Computed values

formula  system  functional  change in zero-point energy from the adsorbed state to the transition state [eV]  ZPE correction to the transition-state energy (vs. separated reactants) [eV]  ZPE correction to the adsorption energy before reaction [eV]  ZPE correction to the reaction energy (separated reactants → product) [eV]
Si(111), with one H on each top Si atom  etch step (*Si)3SiH + H2(g) → (*Si)2SiH2 + *SiH (H2 breaking the Si-Si back bond), 1.15 nm² cell  r²SCAN+rVV10  0.01  0.04  0.03  0.15